Simulation summary

At the r2SCAN with HSE06 band edges level, N-site S in sinoite (N2OSi2) shows a transition level ε(+/−) measured from the VBM of 4.64 eV, a transition level ε(+/−) measured down from the CBM of 1.96 eV, a transition level ε(−/2−) measured from the VBM of 5.58 eV, a transition level ε(−/2−) measured down from the CBM of 1.02 eV, a transition level ε(2−/3−) measured from the VBM of 5.72 eV and a transition level ε(2−/3−) measured down from the CBM of 0.88 eV.
At the r2SCAN with HSE06 band edges level, O on the F site in Ag2FO3P in C2/c, #15 (defect formation energy minimized over growth conditions) (remark: further charges may be stable) shows a ΔHf (EF = E_VBM + Eg/2) of 0.51 eV.